First-principles data

formula	space group	method	remark	result
NaGaHfBr6	P-31c	r2SCAN+rVV10	-	basal-plane hole effective mass 0.61 mₑ; hole eff. mass (c direction) 0.64 mₑ
HgGe<sub>2</sub>S<sub>2</sub>	R-3m	r2SCAN+rVV10	-	avg. Bader charge (Hg) 0.03 e; avg. Bader charge (Ge) 0.74 e; avg. Bader charge (S) -0.76 e
LaAgGa<sub>2</sub> intermetallic	Pnma	r²SCAN	-	σ<sub>abs</sub>/V for a small spherical nanoparticle in water at λ = 400–700 nm 11 μm²/μm³; σ<sub>abs</sub>/V for a small spherical nanoparticle in water at λ = 700–1350 nm 3.1 μm²/μm³
KYCu<sub>2</sub>O<sub>4</sub> (potassium yttrium copper oxide)	P4/mmm	r2SCAN shifted to the HSE06 gap	-	theoretical offset of the absorption onset above the band gap 0.87 eV; lowest photon energy with direct absorption coefficient α<sub>dir</sub> ≥ 10 μm⁻¹ 3.32 eV; α<sub>dir</sub>(589 nm) 0.00 per μm; theoretical maximum power conversion efficiency of a 0.5 μm thick solar cell from direct absorption 1.7 %
BaCeAg<sub>2</sub>Cl<sub>8</sub> (barium cerium silver chloride)	P-1	r2SCAN+rVV10	-	zz component of the Ag electric-field-gradient tensor in its principal axis system -2.74 ×10²¹ V/m²; asymmetry parameter of the electric field gradient at Ag 0.43; zz component of the Ba electric-field-gradient tensor in its principal axis system 4.46 ×10²¹ V/m²; asymmetry parameter of the electric field gradient at Ba 0.94; Ba NQCC (absolute value) 25.4 MHz; max. NQR freq. (Ba) 14.5 MHz
ScAg4	I4/mmm	r²SCAN	-	(ρλ)_max (worst transport axis) 16.1 ×10⁻¹⁶ Ω m²
RhIr<sub>2</sub>Ga<sub>4</sub> intermetallic	I4/mmm	r²SCAN	-	avg. Bader charge (Rh) -0.70 e; avg. Bader charge (Ir) -1.06 e; avg. Bader charge (Ga) 0.71 e
Fr<sub>2</sub>VSe<sub>3</sub> (francium vanadium selenide)	Cmcm	r2SCAN+rVV10	-	minimum vanadium–selenium bond distance d<sub>min</sub> 2.30 Å; minimum francium–selenium bond distance d<sub>min</sub> 3.64 Å
Y<sub>2</sub>Pd<sub>3</sub>Al<sub>9</sub> intermetallic	C2/c	r²SCAN	-	bulk modulus B<sub>0</sub> 112 GPa
La<sub>2</sub>Zn intermetallic	I4/mmm	r²SCAN	-	La 5d PDOS at E<sub>F</sub> (states/eV/La atom) 0.76; La 4f PDOS at E<sub>F</sub> (states/eV/La atom) 0.089; Zn 3d PDOS at E<sub>F</sub> (states/eV/Zn atom) 0.012
BaAlTaO<sub>5</sub> (barium aluminum tantalum oxide)	C2/c	r²SCAN	elastically unstable	C<sub>44</sub> -17.3 GPa; C<sub>55</sub> 101 GPa; C<sub>66</sub> 60.6 GPa; C<sub>15</sub> 67.9 GPa; C<sub>25</sub> 12.1 GPa; C<sub>35</sub> -25.7 GPa
cubic double perovskite WMnSr2O6	-	r2SCAN+U	-	size of the spin moment per manganese atom with spin-orbit interaction included 4.15 Bohr magnetons